First-principles data

Calculations on a gold dopant on an aluminum site (Au_Al) in wurtzite aluminum nitride (P63mc) (net spin moment: 3 μB for charge +1, 2 μB for charge 0) with DD-r2SCAN (remark: such barriers missed their lab check, and real ones can be far lower) yield a classical barrier for hole capture at charge state 0 (configuration-coordinate diagram) of 0.56 eV and a non-radiative hole-capture barrier by Marcus theory, starting from charge state 0 of 0.56 eV.

With harmonic transition-state theory on optB88-vdW//rev-vdW-DF2, we obtain for CH2CNCCH* dissociation into CHCN* and CH2C* on the Co/Si-terminated CoSi2(110) surface (remark: the same calculation in rev-vdW-DF2 missed its lab check on barriers; the barrier may be far too high, as the path may not begin at the reactant's lowest pose) a log10 of the forward rate constant in s⁻¹ at 200 °C of -1.2, a log10 of the forward rate constant in s⁻¹ at 300 °C of 1.5, a log10 of the forward rate constant in s⁻¹ at 400 °C of 3.4, a log10 of the site-normalized backward rate constant in s⁻¹ at unit coverages, 300 °C of 1.6 and a log10 of the probability of reaction per surface impingement from the gas at 300 °C of 0.0.

Calculations on the reaction [Co(H2O)6]²⁺ + C4H5NO4²⁻ ⇌ [Co(C4H5NO4)(H2O)3] + 3 H2O in aqueous solution (ligand, in any protonation state: L-aspartate) with ωB97M-V/SMD//B3LYP-D4 with no outer waters (remark: this method missed its lab check; the method's mean absolute error on like measurements is 9.3 log units) yield a common logarithm of the equilibrium binding constant at 25 °C of 20.2 and a ΔrG° at 25 °C of -115.4 kJ mol⁻¹.

With RPBE ΔSCF on r2SCAN+rVV10 geometries, we obtain for a Co atom (in C11H10Co2O5; bonded to 5 C and Co, and to Ti of the surface) of the adsorbed product of the step CCTBA → CO* + C11H10Co2O5* (CCTBA dissociates at its Co-C bond) on clean (100) surface of TiN (areal coverage of 0.86 per square nanometer) (remark: its lab check passed, but had no case like this; its calibration, in a metal, may not carry over; the product may have lower forms; less sure for a transition metal in a compound) a Co 2p3/2 core-level binding energy (CLBE, Fermi-level reference, aligned to one measured peak) of 780.03 eV.

Calculations on Mg on Hf's site next to W on Hf's site in monoclinic HfO2 (P21/c) (in its lowest form at each charge) with HSE (remark: not checked against measurements) yield a trace of the relaxation volume tensor for q = -2, EF at the VBM of -1.3 Å^3 and a relaxation volume ΔV_rel of the -2 charge state, Fermi energy at the conduction band edge of -1.4 Å^3.

Calculations on gaseous Pt(CO)2(NMe3) (name: dicarbonyl(trimethylamine)platinum) with binary-encounter-Bethe (BEB) theory on Hartree-Fock orbitals with an ωB97M-V threshold (remark: not checked against measurements) yield a total cross section for ionization by electron impact at 50 eV of 19.7 Å², a total cross section for ionization by electron impact at 70 eV of 21.4 Å², a total cross section for ionization by electron impact at 100 eV of 21.4 Å², a total cross section for ionization by electron impact at 200 eV of 17.6 Å², a total cross section for ionization by electron impact at 500 eV of 10.7 Å² and a total cross section for ionization by electron impact at 1000 eV of 6.56 Å².

With RPBE on rescaled r2SCAN geometries, we obtain for an unsupported nanowire of diameter 1.54 nm with its axis along [110], made of niobium (Nb) (Im-3m) (48 atoms/cell, 300 K, I ∥ wire axis) (remark: not checked against measurements; functionals differ widely on its moments; its moments gain little, and may vanish with more k-points) a Sharvin conductance of 13.8 G₀, an area-normalized ballistic conductance of 0.563 ×10¹⁵ S/m², a ballistic conductance per area normalized to the bulk value of 0.307 and a σ/σ_bulk (same constant τ) of 0.0984.

Calculations on a rearranged form of amorphous Ta2O5 with OH, after adsorbing 4.7 HCl per nm² (1.27 nm² cell) with r2SCAN+rVV10 (remark: a rebuilt layer, which a real surface needn't reach; one patch of a glass that a learned potential made; the starting surface has a lower form) yield a mean Bader charge before modification of surface O bonded to 1 H of the added atoms of -1.19 e, a post-modification mean Bader charge of surface O bound to 1 added H of -1.24 e, an average backbond length to Ta before the modification for surface O bound to 1 of the added H (intact backbonds only) of 1.922 angstrom and a mean bond distance from surface O carrying 1 added H to its back-bonded Ta neighbors, intact bonds, after modification of 2.054 angstrom.